In5RuSc [P4/mmm] / DFT-HSE06 / lowest Γ-point phonon frequency excluding acoustic modes (imaginary reported as negative): 77.60 1/cm
Mn4Ti5W [P4/mmm], at p = 4 GPa / sX-LDA / computed band gap Eg: 0.0 eV